Calculated properties

[LDA] monoclinic SrLaAgSe₃ (P2₁/m), (100)-oriented surface, 15.3 Å film: E_vac − E_CBM = 4.17 eV